solid CoCl₂ [R-3m], etch reaction CoCl2(s) + Hdmae(g) → CoCl(dmae)(g) + HCl(g) (dmae = 2-dimethylaminoethoxide); HSE06-D3(BJ)//r²SCAN+rVV10 (remark: only r2SCAN+rVV10 has a lab check's verdict; its electronic state is in doubt); total reaction energy per atom removed: 2.34 eV
fluorinated monoclinic ZrO2(-111), with 18.0 F per nm², reaction Zr* + 4 F* + H(Me2amd)(g) → Zr vacancy + ZrF3(Me2amd)(g) + HF(g) (Me2amd = N,N'-dimethylacetamidinate) at a top Zr atom (originally bonded to 6 F; already out on the surface, 6.4 Å from its lattice site), in a rebuilt form of the surface, 1.33 nm² cell; r²SCAN+rVV10 (remark: this method missed its lab check on which materials etch; the surface has many rebuilt forms, and lower ones may exist; the surface is metastable, as it has a lower form); total reaction energy per atom removed: 2.83 eV